Crystal; Case; Theory; Remark; Arrhenius activation energy of the reaction from the adsorbed state (250 °C) [eV]; Log10 of the prefactor of the reaction from the adsorbed state in s⁻¹ (250 °C); Log10 of the rate constant of the reaction from the adsorbed state in s⁻¹ (250 °C); Log10 of the reaction probability per collision (250 °C)
bare TiN(100); "reaction [C6H6N]* + ZrCl4 → Cl* + [C6H6N]ZrCl3 at a full inhibitor layer of aniline (bound by aniline → C6H6N* + ½ H2; 4.5 per nm²), 1.78 nm² cell, gas at 10 Pa"; transition-state theory on r2SCAN+rVV10; "not checked against measurements; from a constrained structure, not a true saddle; the constraint may raise the top; with estimated vibrations"; 1.40; 13.1; -0.4; -15.3